ordered Sr0.5Ca1.5IrAgN (Pmma) by PBEsol => isotropic aggregate VP 4.502 km/s, isotropic aggregate VS 2.505 km/s, θD^el 308.7 K